Calculated properties

formula; space group; system; theory; remark; result
F on O's site in amorphous In-Ga-Zn oxide (In:Ga:Zn = 2:3:1); -; at an O site originally bonded to Ga at 1.87 Å, Ga at 1.93 Å, In at 2.18 Å, Fermi level at the conduction band minimum, against ½F2 and ½O2; HISS; "a learned potential made the glass; not checked against measurements; one site in one model"; formation energy (charge -1) 1.39 eV
amorphous In-Ga oxide (In:Ga = 1:5); -; "O atom (bonded to 1 In and 2 Ga; 1.70 Å from the defect) at interstitial H (charge +1; as a hydroxyl; nearest metals Ga at 2.4 Å, In at 2.6 Å, Ga at 2.7 Å, Ga at 2.9 Å and Ga at 3.0 Å)"; LAK on r²SCAN geometries; "such values missed their lab check; a learned potential made the glass"; quadrupole coupling C_Q of ¹⁷O -3.39 MHz
aqueous reaction HF + C6H5F3Si (SMILES F[Si](F)(F)c1ccccc1) → SiF4 + C6H6 (SMILES c1ccccc1); -; un-ionized molecules at 1 M in pure water, without explicit solvation; ωB97M-V/SMD//B3LYP-D4; "checked against only a few measurements; the continuum hydrates HF too weakly"; "Gibbs energy of reaction at 25 °C -112.1 kJ/mol; electronic energy of reaction -108.5 kJ/mol"
Ga₂O₃ with an amorphous structure; -; "O atom (bonded to 3 Ga; 3.46 Å from the defect) (the higher in coupling of 2 such) at interstitial H (charge +1; as a hydroxyl; nearest metals Ga at 2.3 Å, Ga at 2.3 Å, Ga at 2.5 Å, Ga at 2.5 Å and Ga at 3.1 Å)"; HSE06 on r²SCAN geometries; "such values missed their lab check; a learned potential made the glass"; quadrupole coupling C_Q of ¹⁷O 6.92 MHz
amorphous InGaZnO4; -; "O atom (bonded to 1 In, 1 Ga and 2 Zn; 2.75 Å from the defect) at an O vacancy with one H 2.1 Å away (charge -1; as H on metal; the missing O was bonded to 1 Ga and 2 Zn; the metals nearest to the vacant site are Zn at 1.4 Å, Ga at 1.6 Å, Zn at 2.8 Å, Zn at 3.4 Å and Zn at 3.6 Å)"; LAK on r²SCAN geometries; "such values missed their lab check; a learned potential made the glass; metals trap two of the electrons, and in HSE06 such forms are almost never as stable as charge +1"; quadrupole coupling C_Q of ¹⁷O -2.18 MHz
α-cristobalite SiO₂(101) surface with 4.9 single silanol groups per nm²; -; "C atom (in C12H31GaN3; bonded to 2 H, N and C; C-N 1.49 Å, C-C 1.51 Å; one of 2 alike) of reacted Ga(NEt2)3 (turned into C12H31GaN3 (with H from the slab, on O)), adsorption density 0.61 nm⁻²"; HSE06 ΔSCF on r²SCAN+rVV10 geometries; "its lab check passed, but had no case like this; other products may be lower"; core-level C 1s binding energy (from the vacuum level of the adsorbate-free surface, calibrated to one measured line) 291.82 eV
bare Ge(100), with buckled dimers (p(2×2)); -; "surface Ge atom (bonded to 3 Ge, and to C of the adsorbate; 0.4 Å below the adsorbate-free surface's top heavy atom) beside reacted Pt(MeCp)Me3 (split into C8H13Pt (on Ge) and CH3 (on Ge)), coverage 0.78 per nm²"; PBEsol ΔSCF on r²SCAN+rVV10 geometries; "its lab check passed, but had no case like this; a 3p hole stands in for the 3d one; other products may be lower"; "core-level Ge 3d5/2 binding energy (from the vacuum level of the adsorbate-free surface, calibrated to one measured line) 33.58 eV; core-level Ge 3d5/2 binding-energy shift (relative to the substrate's own line) -0.24 eV"
MgO; -; substitutional B impurity at the Mg site paired with a substitutional Li impurity at the Mg site, lowest-energy configuration for each charge state; DFT-HSE06; not checked against measurements; "transition level above valence band (+1/0) 0.26 eV; pressure coefficient of the transition level's height above the valence band (+1/0) -7 meV/GPa; pressure coefficient of the transition level's depth below the conduction band (+1/0) 72 meV/GPa"
amorphous indium gallium zinc oxide with an atomic ratio of In:Ga:Zn = 1:1:4; -; random atom, free of defects; r²SCAN ΔSCF; "not checked against measurements; a learned potential made the glass"; "core-level In 3d binding-energy shift (relative to its element's mean in the defect-free film, highest of 12 sites) 0.35 eV; scatter (1σ) of the core-level In 3d binding-energy shift (over 12 sites) 0.20 eV; core-level In 3d binding-energy shift (relative to its element's mean in the defect-free film, mean over the 9 sites where it's bonded to 5 O) -0.03 eV; core-level In 3d binding-energy shift (relative to its element's mean in the defect-free film, mean over the 3 sites where it's bonded to 6 O) -0.09 eV; core-level O 1s binding-energy shift (relative to its element's mean in the defect-free film, mean over 48 sites) -0.03 eV; core-level O 1s binding-energy shift (relative to its element's mean in the defect-free film, lowest of 48 sites) -0.64 eV"
sapphire (Al₂O₃); -; substitutional Mg impurity at the Al site paired with a substitutional Y impurity at the Al site, charge 0, spin 1/2, about C1 symmetry, nucleus: Y with 8 O at 2.07 to 3.05 Å, part of the defect, 4.12 Å from the atom with the most spin; DD-PBE0 on HSE06 geometries; the isotropic part lacks core polarization; "isotropic ⁸⁹Y hyperfine coupling a -14.2 MHz; axial ⁸⁹Y hyperfine coupling b (A∥ = a + 2b) -4.07 MHz"
CH₃OH* → CH₂OH* + H* step on the (101̄5) facet of Ru precovered with 0.6 p-cymene per nm²; -; 1.69 nm² cell, cymene: p-cymene; harmonic transition-state theory on rev-vdW-DF2; "this method missed its lab check on clean surfaces' barriers; the search may have missed a lower arrangement of the layer; any barrier to entering the layer is left out"; log10 of the reaction probability per collision from the gas (300 °C, if the layer doesn't block it) 0.0
otherwise clean InP(110) surface; -; "reaction Ga(CH3)2* → GaCH3* + CH3* (decomposition of an adsorbed fragment; the group's CH3 moves to a surface In atom that is bonded to its site, and its Ga atom bonds to a surface P atom that is two bonds from its site) at two bonded surface atoms (In-CH3 and P-Ga(CH3)2), in-plane supercell area 1.47 nm²"; transition-state theory on ωB97M-V//r²SCAN+rVV10; r2SCAN+rVV10 missed its lab check on barriers; "log10 of the rate constant of crossing the barrier in s⁻¹ (400 °C) 5.8; log10 of the rate constant of crossing the barrier in s⁻¹ (550 °C) 7.1; log10 of the rate constant of crossing the barrier in s⁻¹ (700 °C) 7.9"
gas-phase ligand exchange between TiH₂F₂ and SiH₄ to form TiH₃F and SiH₃F; -; -; r²SCAN-D4//ωB97X-D3(BJ); not checked against measurements; reaction enthalpy at 298 K 120.6 kJ/mol
amorphous Y2Si2O7; -; reaction Y-O + NH3 → Y-NH2 + H-O of one molecule with one Y-O bond, mean over 3 typical bonds; r²SCAN+rVV10; "this method missed its lab check on reaction energies; a learned potential made the glass; the search is unsure in glasses with a metal; at some sites the attacked bond doesn't fully break"; reaction energy (from the free gas and the empty glass, negative if favourable) 1.51 eV
amorphous indium gallium zinc oxide with an atomic ratio of In:Ga:Zn = 3:2:1; -; O atom (neighbours Ga at 1.88 Å (which has 4 O), Ga at 2.02 Å (5 O), In at 2.29 Å (5 O), In at 2.39 Å (6 O)), defect-free, melt-quenched sample 4, broadened by 1 eV, energy scale aligned to the experimental peak of ZnO; r²SCAN with half a core hole; "not checked against measurements; a learned potential made the glass"; "peak cross-section of the O K-edge absorption (1st of 4 peaks) 1.06 Mb; peak cross-section of the O K-edge absorption (2nd of 4 peaks) 1.00 Mb; peak cross-section of the O K-edge absorption (3rd of 4 peaks) 0.93 Mb; peak cross-section of the O K-edge absorption (4th of 4 peaks) 0.66 Mb"
amorphous Ga-Zn oxide (Ga:Zn = 1:1); -; "O atom (neighbours Ga at 1.83 Å (which has 4 O), Zn at 1.94 Å (4 O), Zn at 2.01 Å (5 O); 1.5 Å from the defect) at an O vacancy (charge +2; the missing O was bonded to 4 Zn; nearest metals Zn at 1.8 Å, Zn at 2.1 Å, Zn at 2.4 Å, Zn at 2.5 Å and Ga at 3.0 Å)"; HSE06 ΔSCF on r²SCAN geometries; "not checked against measurements; a learned potential made the glass; without the cell's charged background, about 0.2 eV higher per unit of positive charge"; core-level O 1s binding-energy shift (relative to its element's mean in the defect-free film) -0.15 eV
adsorbed NF₃ on fluorinated bixbyite-phase Y₂O₃(111) with a bridging F density of 3.1 nm⁻²; -; coverage 0.52 per nm², reacted: split into NO (with O from the surface, on O and Y) and 3 × F (on Y), 3 F-N bonds opened; rev-vdW-DF2//r²SCAN+rVV10; "not checked against measurements; other products may be lower"; reactive adsorption energy from the gas (negative if exothermic) -6.45 eV
AlN; -; substitutional C impurity at the N site paired with a substitutional O impurity at the N site, charge +1, spin 1/2, about C1 symmetry, nucleus: Al with 2 N at 1.86 to 1.87 Å, 1 C at 1.91 Å and 1 O at 1.96 Å, 1.91 Å from the atom with the most spin; PBEsol on HSE06 geometries; the isotropic part lacks core polarization; "isotropic ²⁷Al hyperfine coupling a -26.8 MHz; axial ²⁷Al hyperfine coupling b (A∥ = a + 2b) 0.69 MHz"
N substituting for O near the a-HfO₂/a-InGaZn₄O₇ interface; -; 6.5 Å deep in the a-InGaZn₄O₇ layer measured from interface 2, bonded to 1 Ga, 1 In and 2 Zn; DFT-HSE06; one site in one model; "net spin moment (charge state +2) 1 μB; length of the N atom's shortest bond, to O (charge state +2) 1.312 Å; intrinsic atomic orbital (IAO) charge of the N atom (charge state +2) -0.31 e; largest Hirshfeld spin of one atom, on N (charge state +2) 0.59 μB"
GaN; -; substitutional In impurity at the Ga site paired with a substitutional Si impurity at the Ga site, charge +1, C1 symmetry, local vibrational mode: the highest of 7, mainly a stretch of N-Si; DFT-r2SCAN; -; "share of the mode's kinetic energy (on an N 1.76 Å from the defect's Si) 0.66; share of the mode's kinetic energy (on the defect's Si) 0.21; angle of the motion from the c axis (for the defect's Si) 69 degrees"
Cu; No. 225; unsupported (110) film with a thickness of 1.14 nm, made, 9-atomic-layer slab, ordered N adsorption on the top side at a coverage of 5.5 × 10¹⁴ atoms/cm²; DFT-r2SCAN; "not checked against measurements; the adsorbed layer is unstable against desorbing as molecules"; adsorption energy per N atom (against ½ N2, negative if bound, without zero-point energy) 1.05 eV
freestanding (100)-oriented film of TiO₂ in the α-PbO₂ structure (Pbcn, 6 cation layers thick); -; Miller indices referred to a 4.5 × 5.5 × 4.9 Å cell, 3 H₂O adsorbed per 27 Å² surface cell on each side; r²SCAN+rVV10; not checked against measurements; "mean cation Bader charge in cation layer 1 (counted from the surface, mean of both faces) 2.36 e; mean cation Bader charge in cation layer 2 (counted from the surface, mean of both faces) 2.35 e; mean cation Bader charge in cation layer 3 (counted from the surface, mean of both faces) 2.35 e"
m-ZrO₂; -; substitutional Nb impurity at the Zr site, charge 0, spin 1/2, about C1 symmetry, nucleus: Zr with 7 O at 2.04 to 2.28 Å, 3.32 Å from the atom with the most spin; r²SCAN on HSE06 geometries; "hardly checked against measurements for such a metal; the isotropic part is numerically unsure by about 3 MHz; the isotropic part lacks core polarization; in a test radical the isotropic part was over 25% off the all-electron value"; isotropic ⁹¹Zr hyperfine coupling a -2.95 MHz
m-Hf₀.₅Zr₀.₅O₂ (111) slab in vacuum (P21/c, 6 cation layers); -; Hf and Zr in alternate planes, bare, doped with 1 La for Hf and 1 interstitial H per 49 Å² cell, dopants in the outermost cation layer; one-shot HSE06 on r²SCAN+rVV10 orbitals and geometries; "not checked against measurements; the k-mesh can miss a band edge"; "ionisation energy (face near the dopants) 6.93 eV; ionisation energy (far face) 7.93 eV; electron affinity (face near the dopants) 1.43 eV; electron affinity (far face) 2.42 eV; calculated band gap (counting any surface states) 5.50 eV"